DFT results

When a free-standing (011) film of 8 cation layers cut from polar orthorhombic (Pca21) HfO2 (polar axis c, with 2 × (O replaced by 2 F) on each face per 37 Å² cell) is calculated with r2SCAN+rVV10 (remark: not checked against measurements), the spacing between cation layers 1 and 2 (counted from the polarization's positive face) is 1.666 Å, the spacing between cation layers 2 and 3 (counted from the polarization's positive face) is 1.825 Å, the spacing between cation layers 3 and 4 (counted from the polarization's positive face) is 1.788 Å, the spacing between cation layers 4 and 5 (counted from the polarization's positive face) is 1.793 Å, the spacing between cation layers 5 and 6 (counted from the polarization's positive face) is 1.789 Å and the spacing between cation layers 6 and 7 (counted from the polarization's positive face) is 1.776 Å.

We ran DFT (r2SCAN) on an O atom (bonded to 1 In and 2 Ga; 3.47 Å from the defect) at an O vacancy holding one H (charge +1; as H on metal; the missing O was bonded to 2 In and 1 Ga; nearest metals Ga at 1.9 Å, In at 2.1 Å, In at 2.5 Å, Ga at 3.5 Å and In at 3.5 Å) in amorphous InGaZnO4 (cooled at 270 K/ps) (remark: not checked against measurements; a learned potential made the glass; without the cell's charged background, about 0.2 eV higher per unit of positive charge; with the core hole its sign may differ) and found that its initial-state O 1s binding-energy shift (relative to its element's mean in the defect-free film) is -0.17 eV and its initial-state O 1s binding-energy shift (relative to the same atom without the defect) is 0.06 eV.